Simulation summary

FMoTe2 (space group No. 166) | HSE06 | calculated band gap: 0.00 eV
B2MoO8W (space group No. 81), 2:2 superlattice | r²SCAN | calculated band gap: 0.00 eV
Sc2InAlN4 (space group Pm) | DD-r2SCANH | calculated band gap: 3.29 eV
La2N2Ni2SiSn (space group No. 99), 1:1 superlattice | r²SCAN | calculated band gap: 0.00 eV
CaFeNi3Ru (space group No. 191), 2:2 superlattice | r²SCAN | calculated band gap: 0.00 eV
CaCo2Ga2 (space group No. 70) | HSE06 (remark: doubtful) | calculated band gap: 0.35 eV
Ni4RhTi (space group No. 216) | SOGGA | calculated band gap: 0.00 eV
HgSe2Sn, free-standing 2D crystal, bilayer, parallel stacking, Se over Sn | rVV10 (remark: doubtful: the gap is so narrow that the bands may be crossed or inverted) | calculated band gap: 0.13 eV
3R-AlCuO2 | AM05 | calculated band gap: 1.96 eV
CuAgAl2O4 (space group R-3m), 2 + 2 superlattice | HSE06 | calculated band gap: 2.32 eV
Ir2MgSn2 (space group No. 59) | HSE06 | calculated band gap: 0.00 eV
AlInSe2 (space group No. 47), 3:3 superlattice | HSE06 | calculated band gap: 0.00 eV